Relaxed structures from a DFT study of Y on Ga's site at the perfect basal screw dislocation in GaN (P63mc)

They can include metastable forms and reference structures, such as a clean host or a free molecule. Learned potentials proposed many of the starting structures, and made any amorphous part.

The defect in the perfect supercell (Ga287N288Y, charge +2), relaxed in r2SCAN:
576
Lattice="16.5425 -15.5511 0 16.5425 15.5511 0 0 0 12.7345" pbc="T T T"
N 18.382 -13.419 0.001
Ga 14.702 -12.965 0.001
N 14.704 -11.009 0
N 20.238 -10.974 -0.001
Ga 12.865 -10.372 -0.001
Ga 18.381 -10.377 -0.001
N 12.866 -8.419 0
N 18.381 -8.417 0
N 23.895 -8.418 0
Ga 9.192 -7.782 0.001
Ga 14.702 -7.773 0.001
Ga 20.219 -7.78 0.001
N 9.195 -5.83 -0.001
N 14.705 -5.823 0
N 20.218 -5.826 0
N 25.731 -5.828 0
Ga 12.867 -5.187 -0.001
Ga 18.38 -5.188 -0.001
Ga 23.893 -5.187 -0.001
N 7.36 -3.239 0
N 12.87 -3.235 0
N 18.38 -3.235 0
N 23.89 -3.235 0
N 29.399 -3.238 0
Ga 3.748 -2.638 0
Ga 9.199 -2.599 0.001
Ga 14.708 -2.596 0.001
Ga 20.218 -2.596 0.001
Ga 25.728 -2.597 0.001
N 3.928 -0.724 -0.001
N 9.211 -0.647 -0.001
N 14.709 -0.644 0
N 20.217 -0.644 0
N 25.724 -0.645 0
N 31.243 -0.645 0
Y 1.845 -0.071 -0.001
Ga 18.38 -0.004 -0.001
Ga 23.888 -0.005 -0.001
Ga 29.398 -0.007 -0.001
N 7.358 1.945 0
N 12.87 1.948 0
N 18.38 1.948 0
N 23.891 1.948 0
N 29.405 1.947 0
Ga 3.7 2.633 0.001
Ga 9.196 2.586 0.001
Ga 14.707 2.588 0.001
Ga 20.218 2.588 0.001
Ga 25.729 2.586 0.001
N 9.193 4.539 0
N 14.706 4.541 0
N 20.218 4.54 0
N 25.732 4.538 0
Ga 7.355 5.18 -0.001
Ga 12.866 5.176 -0.001
Ga 18.38 5.18 -0.001
Ga 23.895 5.176 -0.001
N 12.864 7.127 0
N 18.381 7.133 0
N 23.898 7.127 0
Ga 9.19 7.77 0.001
Ga 14.701 7.763 0.001
Ga 20.217 7.776 0.001
N 14.696 9.711 0
N 20.217 9.734 0
Ga 12.861 10.36 -0.001
Ga 18.381 10.392 -0.001
N 18.383 12.383 0
Ga 14.697 12.948 0.001
N 15.618 -13.603 1.596
Ga 17.449 -12.917 1.61
N 11.945 -11.011 1.591
N 17.451 -10.974 1.607
Ga 15.613 -10.358 1.594
Ga 21.146 -10.358 1.597
N 10.11 -8.421 1.592
N 15.619 -8.409 1.592
N 21.14 -8.409 1.596
Ga 11.948 -7.781 1.593
Ga 17.462 -7.779 1.592
Ga 22.978 -7.776 1.594
N 6.442 -5.836 1.592
N 11.95 -5.828 1.591
N 17.462 -5.826 1.591
N 22.975 -5.825 1.591
Ga 10.112 -5.19 1.591
Ga 15.624 -5.187 1.591
Ga 21.137 -5.187 1.59
Ga 26.648 -5.19 1.591
N 4.618 -3.261 1.613
N 10.116 -3.238 1.593
N 15.625 -3.235 1.592
N 21.136 -3.235 1.592
N 26.645 -3.237 1.592
Ga 6.452 -2.601 1.6
Ga 11.953 -2.597 1.593
Ga 17.463 -2.596 1.592
Ga 22.973 -2.596 1.593
Ga 28.482 -2.599 1.594
N 6.497 -0.65 1.615
N 11.958 -0.645 1.592
N 17.463 -0.643 1.591
N 22.971 -0.644 1.591
N 28.478 -0.645 1.592
Ga 4.672 -0.012 1.612
Ga 10.121 -0.006 1.593
Ga 15.626 -0.004 1.59
Ga 21.134 -0.004 1.59
Ga 26.642 -0.006 1.59
Ga 32.107 -0.011 1.638
N 4.604 1.947 1.592
N 10.114 1.947 1.593
N 15.625 1.948 1.591
N 21.136 1.948 1.592
N 26.647 1.947 1.592
Ga 6.444 2.589 1.595
Ga 11.951 2.586 1.593
Ga 17.462 2.588 1.592
Ga 22.973 2.587 1.593
Ga 28.485 2.587 1.592
N 6.438 4.541 1.593
N 11.949 4.538 1.592
N 17.462 4.54 1.591
N 22.974 4.539 1.591
Ga 10.111 5.178 1.591
Ga 15.625 5.179 1.591
Ga 21.137 5.179 1.589
Ga 26.65 5.178 1.591
N 10.108 7.13 1.592
N 15.625 7.132 1.593
N 21.138 7.132 1.59
Ga 11.946 7.768 1.593
Ga 17.463 7.776 1.59
Ga 22.98 7.765 1.592
N 11.943 9.72 1.592
N 17.462 9.734 1.588
Ga 15.61 10.346 1.592
Ga 21.147 10.346 1.6
N 15.594 12.29 1.597
Ga 17.426 12.914 1.648
N 0.793 -0.722 1.794
N 18.379 -13.603 3.185
Ga 14.696 -12.962 3.189
N 14.699 -11.009 3.185
N 20.218 -11.009 3.182
Ga 12.862 -10.372 3.184
Ga 18.382 -10.358 3.19
N 12.866 -8.419 3.184
N 18.383 -8.408 3.187
N 23.895 -8.419 3.185
Ga 9.192 -7.782 3.185
Ga 14.703 -7.776 3.186
Ga 20.221 -7.773 3.187
N 9.196 -5.831 3.184
N 14.706 -5.825 3.184
N 20.219 -5.822 3.184
N 25.73 -5.829 3.183
Ga 7.358 -5.193 3.185
Ga 12.868 -5.188 3.183
Ga 18.38 -5.187 3.182
Ga 23.893 -5.188 3.183
N 7.366 -3.242 3.19
N 12.87 -3.236 3.184
N 18.38 -3.235 3.184
N 23.89 -3.236 3.184
N 29.394 -3.242 3.187
Ga 3.68 -2.604 3.186
Ga 9.202 -2.599 3.188
Ga 14.708 -2.596 3.184
Ga 20.218 -2.596 3.184
Ga 25.727 -2.597 3.185
N 3.677 -0.645 3.178
N 9.217 -0.647 3.191
N 14.71 -0.644 3.183
N 20.217 -0.644 3.182
N 25.724 -0.645 3.183
N 31.191 -0.65 3.216
Ga 1.822 -0.011 3.243
Ga 7.386 -0.003 3.2
Ga 12.873 -0.005 3.183
Ga 18.38 -0.004 3.182
Ga 23.888 -0.005 3.182
Ga 29.373 -0.003 3.196
N 7.362 1.95 3.188
N 12.87 1.948 3.184
N 18.38 1.948 3.183
N 23.891 1.947 3.184
N 29.398 1.949 3.186
Ga 3.678 2.586 3.183
Ga 9.199 2.589 3.186
Ga 14.707 2.587 3.184
Ga 20.218 2.588 3.184
Ga 25.729 2.587 3.184
N 9.194 4.54 3.184
N 14.706 4.539 3.183
N 20.218 4.54 3.182
N 25.731 4.539 3.183
Ga 7.356 5.179 3.184
Ga 12.867 5.177 3.182
Ga 18.38 5.179 3.181
Ga 23.894 5.177 3.183
N 12.864 7.129 3.184
N 18.379 7.132 3.182
N 23.896 7.129 3.185
Ga 9.19 7.77 3.185
Ga 14.703 7.765 3.187
Ga 20.221 7.763 3.187
N 14.698 9.715 3.188
N 20.223 9.711 3.188
Ga 18.385 10.346 3.192
Ga 12.86 10.358 3.184
N 18.391 12.29 3.205
Ga 14.687 12.95 3.192
N 15.621 -13.606 4.776
Ga 17.459 -12.96 4.779
N 11.943 -11.011 4.776
N 17.46 -11.008 4.777
Ga 15.621 -10.371 4.775
Ga 21.138 -10.372 4.774
N 10.11 -8.421 4.776
N 15.623 -8.418 4.776
N 21.138 -8.419 4.776
Ga 11.948 -7.781 4.777
Ga 17.461 -7.776 4.778
Ga 22.976 -7.78 4.777
N 6.436 -5.831 4.776
N 11.951 -5.829 4.775
N 17.462 -5.824 4.776
N 22.974 -5.828 4.775
Ga 10.113 -5.19 4.775
Ga 15.624 -5.186 4.775
Ga 21.137 -5.186 4.775
Ga 26.647 -5.191 4.775
N 4.602 -3.238 4.778
N 10.118 -3.238 4.778
N 15.626 -3.235 4.775
N 21.135 -3.235 4.776
N 26.642 -3.239 4.777
Ga 6.44 -2.599 4.777
Ga 11.955 -2.597 4.777
Ga 17.463 -2.596 4.776
Ga 22.972 -2.596 4.776
Ga 28.478 -2.599 4.779
N 0.908 -0.651 4.815
N 6.442 -0.646 4.776
N 11.96 -0.645 4.777
N 17.464 -0.643 4.775
N 22.969 -0.644 4.774
N 28.463 -0.647 4.784
Ga 4.603 -0.007 4.774
Ga 10.125 -0.005 4.78
Ga 15.627 -0.004 4.774
Ga 21.133 -0.004 4.773
Ga 26.633 -0.005 4.778
Ga 32.154 -0.011 4.782
N 4.598 1.947 4.775
N 10.116 1.948 4.777
N 15.626 1.948 4.775
N 21.135 1.948 4.775
N 26.644 1.948 4.777
Ga 6.437 2.587 4.777
Ga 11.953 2.587 4.777
Ga 17.463 2.587 4.776
Ga 22.973 2.586 4.776
Ga 28.482 2.588 4.779
N 6.434 4.54 4.775
N 11.95 4.539 4.776
N 17.462 4.539 4.774
N 22.975 4.538 4.775
Ga 10.111 5.179 4.775
Ga 15.624 5.176 4.775
Ga 21.137 5.176 4.775
Ga 26.649 5.179 4.775
N 10.109 7.13 4.776
N 15.622 7.127 4.777
N 21.139 7.127 4.777
Ga 11.946 7.768 4.777
Ga 17.46 7.764 4.778
Ga 22.977 7.768 4.777
N 11.942 9.72 4.777
N 17.458 9.714 4.778
Ga 15.621 10.358 4.775
Ga 21.141 10.36 4.776
N 15.62 12.311 4.776
Ga 17.46 12.949 4.785
N 18.383 -13.599 6.367
Ga 14.7 -12.966 6.368
N 14.702 -11.012 6.367
N 20.22 -11.01 6.367
Ga 12.864 -10.372 6.366
Ga 18.381 -10.37 6.366
N 12.867 -8.42 6.367
N 18.381 -8.418 6.367
N 23.894 -8.42 6.367
Ga 9.191 -7.782 6.368
Ga 14.705 -7.78 6.368
Ga 20.219 -7.779 6.368
N 9.193 -5.83 6.367
N 14.707 -5.827 6.367
N 20.218 -5.827 6.367
N 25.729 -5.83 6.367
Ga 7.356 -5.19 6.366
Ga 12.869 -5.189 6.366
Ga 18.381 -5.186 6.366
Ga 23.891 -5.189 6.366
N 7.36 -3.238 6.367
N 12.873 -3.237 6.367
N 18.381 -3.234 6.367
N 23.887 -3.237 6.367
N 29.402 -3.239 6.368
Ga 3.679 -2.6 6.368
Ga 9.197 -2.598 6.368
Ga 14.709 -2.596 6.368
Ga 20.218 -2.595 6.368
Ga 25.724 -2.598 6.368
N 3.681 -0.645 6.367
N 9.199 -0.645 6.367
N 14.713 -0.644 6.367
N 20.217 -0.643 6.367
N 25.715 -0.646 6.367
N 31.228 -0.648 6.367
Ga 1.843 0 6.366
Ga 7.36 -0.006 6.366
Ga 12.877 -0.004 6.366
Ga 18.38 -0.004 6.366
Ga 23.883 -0.005 6.366
Ga 29.393 -0.007 6.366
N 7.357 1.947 6.367
N 12.871 1.947 6.367
N 18.38 1.948 6.367
N 23.889 1.947 6.367
N 29.403 1.947 6.367
Ga 3.679 2.588 6.368
Ga 9.195 2.587 6.368
Ga 14.708 2.586 6.368
Ga 20.218 2.586 6.368
Ga 25.726 2.588 6.368
N 9.192 4.54 6.367
N 14.706 4.537 6.367
N 20.219 4.537 6.367
N 25.73 4.54 6.367
Ga 7.353 5.179 6.366
Ga 12.868 5.178 6.366
Ga 18.381 5.176 6.366
Ga 23.892 5.178 6.366
N 12.866 7.13 6.367
N 18.382 7.127 6.367
N 23.895 7.13 6.367
Ga 9.189 7.769 6.368
Ga 14.703 7.768 6.368
Ga 20.22 7.767 6.368
N 14.701 9.721 6.367
N 20.221 9.719 6.367
Ga 12.862 10.36 6.366
Ga 18.381 10.355 6.366
N 18.385 12.305 6.367
Ga 14.697 12.952 6.368
N 0.908 -0.651 7.919
N 15.621 -13.606 7.959
Ga 17.459 -12.96 7.957
N 11.943 -11.011 7.957
N 17.46 -11.008 7.957
Ga 15.621 -10.371 7.957
Ga 21.138 -10.372 7.958
N 10.11 -8.421 7.959
N 15.623 -8.418 7.959
N 21.138 -8.419 7.959
Ga 11.948 -7.781 7.959
Ga 17.461 -7.776 7.958
Ga 22.976 -7.78 7.96
N 6.436 -5.831 7.958
N 11.951 -5.829 7.958
N 17.462 -5.824 7.958
N 22.974 -5.828 7.959
Ga 10.113 -5.19 7.957
Ga 15.624 -5.186 7.957
Ga 21.137 -5.186 7.957
Ga 26.647 -5.191 7.957
N 4.602 -3.238 7.957
N 10.118 -3.238 7.956
N 15.626 -3.235 7.959
N 21.135 -3.235 7.959
N 26.642 -3.239 7.958
Ga 6.44 -2.599 7.959
Ga 11.955 -2.597 7.958
Ga 17.463 -2.596 7.96
Ga 22.972 -2.596 7.96
Ga 28.478 -2.599 7.957
N 6.442 -0.646 7.957
N 11.96 -0.645 7.956
N 17.464 -0.643 7.959
N 22.969 -0.644 7.96
N 28.463 -0.647 7.95
Ga 4.603 -0.007 7.958
Ga 10.125 -0.005 7.952
Ga 15.627 -0.004 7.958
Ga 21.133 -0.004 7.959
Ga 26.633 -0.005 7.954
Ga 32.154 -0.011 7.951
N 4.598 1.947 7.96
N 10.116 1.948 7.957
N 15.626 1.948 7.96
N 21.135 1.948 7.96
N 26.644 1.948 7.958
Ga 6.437 2.587 7.959
Ga 11.953 2.587 7.959
Ga 17.463 2.587 7.96
Ga 22.973 2.586 7.96
Ga 28.482 2.588 7.958
N 6.434 4.54 7.958
N 11.95 4.539 7.958
N 17.462 4.539 7.959
N 22.975 4.538 7.959
Ga 10.111 5.179 7.957
Ga 15.624 5.176 7.958
Ga 21.137 5.176 7.957
Ga 26.649 5.179 7.957
N 10.109 7.13 7.959
N 15.622 7.127 7.958
N 21.14 7.127 7.958
Ga 11.946 7.769 7.96
Ga 17.46 7.764 7.958
Ga 22.977 7.768 7.96
N 11.942 9.72 7.957
N 17.458 9.714 7.955
Ga 15.621 10.358 7.957
Ga 21.141 10.36 7.956
N 15.62 12.311 7.959
Ga 17.46 12.949 7.951
N 18.379 -13.603 9.55
Ga 14.696 -12.962 9.548
N 14.699 -11.01 9.549
Ga 12.862 -10.372 9.549
Ga 18.382 -10.358 9.542
N 18.383 -8.408 9.548
Ga 20.221 -7.773 9.549
N 9.196 -5.831 9.549
N 14.706 -5.825 9.549
N 20.219 -5.822 9.55
Ga 7.358 -5.193 9.547
Ga 12.868 -5.188 9.549
Ga 18.38 -5.187 9.55
Ga 23.893 -5.188 9.549
N 7.366 -3.242 9.544
N 29.394 -3.242 9.548
Ga 3.68 -2.604 9.55
Ga 9.202 -2.599 9.548
N 9.216 -0.647 9.542
N 31.191 -0.65 9.518
Ga 1.823 -0.011 9.49
Ga 7.386 -0.003 9.532
Ga 12.873 -0.005 9.549
Ga 29.373 -0.003 9.537
N 7.362 1.95 9.546
N 29.398 1.949 9.549
Ga 9.199 2.589 9.55
N 9.194 4.54 9.55
Ga 7.356 5.179 9.548
Ga 12.867 5.177 9.55
Ga 23.894 5.177 9.549
N 23.896 7.129 9.55
Ga 14.703 7.765 9.55
Ga 20.221 7.762 9.55
N 14.698 9.715 9.546
N 20.223 9.711 9.545
Ga 18.386 10.346 9.541
Ga 12.86 10.358 9.548
N 18.391 12.29 9.529
Ga 14.687 12.95 9.545
N 20.219 -11.009 9.552
N 12.866 -8.419 9.55
N 23.895 -8.419 9.55
Ga 9.192 -7.782 9.551
Ga 14.703 -7.776 9.55
N 25.73 -5.829 9.55
N 12.87 -3.236 9.551
N 18.38 -3.235 9.551
N 23.89 -3.236 9.551
Ga 14.708 -2.596 9.552
Ga 20.218 -2.596 9.552
Ga 25.727 -2.597 9.552
N 3.677 -0.645 9.556
N 14.71 -0.644 9.55
N 20.217 -0.644 9.551
N 25.724 -0.645 9.551
Ga 18.38 -0.004 9.55
Ga 23.888 -0.005 9.551
N 12.87 1.948 9.55
N 18.38 1.948 9.552
N 23.891 1.947 9.551
Ga 3.678 2.586 9.553
Ga 14.707 2.587 9.552
Ga 20.218 2.588 9.552
Ga 25.729 2.587 9.552
N 14.706 4.539 9.551
N 20.218 4.54 9.551
N 25.731 4.539 9.551
Ga 18.38 5.179 9.551
N 12.864 7.129 9.551
N 18.379 7.132 9.553
Ga 9.19 7.77 9.551
N 0.793 -0.723 10.939
N 15.618 -13.604 11.139
Ga 17.45 -12.917 11.127
N 11.945 -11.011 11.143
N 17.451 -10.974 11.127
Ga 15.613 -10.358 11.139
Ga 21.146 -10.358 11.135
N 10.11 -8.421 11.143
N 15.619 -8.409 11.143
N 21.14 -8.409 11.139
Ga 11.948 -7.781 11.143
Ga 17.462 -7.779 11.144
Ga 22.978 -7.776 11.143
N 6.442 -5.836 11.141
N 11.95 -5.828 11.142
N 17.462 -5.826 11.142
N 22.976 -5.825 11.142
Ga 10.112 -5.19 11.141
Ga 15.624 -5.187 11.141
Ga 21.137 -5.187 11.142
Ga 26.648 -5.19 11.141
N 4.618 -3.261 11.122
N 10.116 -3.238 11.142
N 15.625 -3.235 11.143
N 21.136 -3.235 11.143
N 26.645 -3.237 11.143
Ga 6.452 -2.601 11.136
Ga 11.953 -2.597 11.143
Ga 17.463 -2.596 11.144
Ga 22.973 -2.596 11.144
Ga 28.482 -2.599 11.143
N 6.497 -0.65 11.118
N 11.958 -0.645 11.141
N 17.463 -0.643 11.143
N 22.971 -0.644 11.143
N 28.478 -0.645 11.142
Ga 4.672 -0.012 11.12
Ga 10.121 -0.006 11.139
Ga 15.626 -0.004 11.142
Ga 21.134 -0.004 11.142
Ga 26.642 -0.006 11.143
Ga 32.108 -0.012 11.095
N 4.604 1.947 11.142
N 10.114 1.947 11.142
N 15.625 1.948 11.143
N 21.136 1.948 11.143
N 26.647 1.947 11.143
Ga 6.444 2.589 11.141
Ga 11.951 2.586 11.143
Ga 17.462 2.588 11.144
Ga 22.973 2.587 11.144
Ga 28.485 2.587 11.144
N 6.438 4.541 11.14
N 11.949 4.538 11.142
N 17.462 4.54 11.143
N 22.974 4.539 11.142
Ga 10.111 5.178 11.142
Ga 15.625 5.179 11.141
Ga 21.137 5.179 11.143
Ga 26.65 5.178 11.142
N 10.108 7.13 11.143
N 15.625 7.132 11.142
N 21.138 7.132 11.145
Ga 11.946 7.768 11.144
Ga 17.463 7.776 11.146
Ga 22.98 7.765 11.143
N 11.943 9.72 11.142
N 17.462 9.734 11.146
Ga 15.61 10.346 11.141
Ga 21.147 10.346 11.132
N 15.594 12.29 11.139
Ga 17.427 12.913 11.088
Ga 7.357 -5.192 12.733
Ga 7.374 -0.01 12.733
Ga 12.873 -0.005 12.733
